Computed values

* HCl attack on a Zr(OH)$_{3}$-OZr(OH)$_{3}$ cluster representing ZrO$_{2}$ with Zr–O bond rupture in aqueous medium, 3 more waters included explicitly, 1 mol dm⁻³ etchant with its components already associated, metal first takes up the new ligand: ωB97M-V/SMD//B3LYP-D4 (remark: this method missed its lab check; the metal has fewer neighbors than in many solids, so may react far more easily than its film; the metal may hold too few waters; ωB97M-V's barriers on metals are below measured ones; forms with a further bridge, which can be much lower, were left out) gas-phase electronic contribution to ΔG‡ at 25 °C 78.0 kJ/mol, continuum solvation contribution to the Gibbs energy of activation at 25 °C -26.5 kJ/mol, ΔZPVE term in ΔG‡ (25 °C) -2.5 kJ/mol, thermal enthalpy contribution to ΔG‡ at 25 °C -2.9 kJ/mol, ΔG‡ − ΔH‡ at 25 °C (entropic term, −TΔS‡) 4.2 kJ/mol